- ZnGeAs2 (R3m): r2SCAN+D3(BJ) (remark: doubtful: it includes the strain energy of another functional's geometry) energy difference ΔE with respect to the I-42d phase 72.98 meV per atom
- GeS2 (P42/nmc): DFT (LDA) (remark: doubtful: it includes the strain energy of another functional's geometry) energy difference ΔE with respect to the I-42d phase 21.79 meV per atom
- SiS2 (P42/nmc): DFT (LDA) energy difference ΔE with respect to the I-42d phase 42.75 meV per atom
- NaS2 (sodium sulfide) (P63/mmc): r2SCAN+rVV10 (remark: doubtful: it includes the strain energy of another functional's geometry) energy difference ΔE with respect to the I-42d phase 946.4 meV per atom
- LiAgF2 (lithium silver fluoride) (R-3m): SevenNet-0+D3(BJ) (machine-learned potential) energy difference ΔE with respect to the I-42d phase -42.50 meV per atom
- 2H-SnS2 (P-3m1): r2SCAN+D3(BJ) (remark: doubtful: it includes the strain energy of another functional's geometry) energy difference ΔE with respect to the I-42d phase -101.0 meV per atom